{"compound": "Pd-Pt-Al compound Pd2Pt2Al", "space_group": "C2/m, monoclinic", "method": "MACE-MPA-0 (machine-learned potential)", "lowest optical phonon at the zone centre (negative if imaginary) [cm⁻¹]": 78.96}